Task: estimate the HSE06 hybrid DFT result for Cs3BiSe3 (P213, #198).
Answer: calculated band gap 2.84 eV